180° polarization domain wall on (31-40) in wurtzite-structure GaN, an IDB* with a kink every 3½ cells, whose step moves those kinks, at +1% biaxial strain across the polar axis / HSE06 on r2SCAN+rVV10 geometries (remark: not checked against measurements) / domain wall energy per unit area: 326.2 mJ/m² / DW migration barrier (whole wall, one step): 142.0 mJ/m²
180° polarization domain wall on (31-40) in wurtzite-structure AlP, an IDB* with a kink every 3½ cells, whose step moves those kinks, at +3% biaxial strain across the polar axis / HSE06 on r2SCAN+rVV10 geometries (remark: not checked against measurements) / domain wall energy per unit area: 179.2 mJ/m² / DW migration barrier (whole wall, one step): 104.3 mJ/m²